First-principles data

| Crystal | Symmetry | Functional | Remark | Mixing energy relative to KNaLi2Be4P4 and KNaLi2Be4Sb4 in the C2/m structure [meV atom⁻¹] |
|---|---|---|---|---|
| KNaLi2Be4Sb2P2 | Cm | PBE0 | doubtful: it includes the strain energy of another functional's geometry | 30.33 |
| KNaLi2Be4Sb3P | Cm | HSE06 | doubtful: it includes the strain energy of another functional's geometry | 22.54 |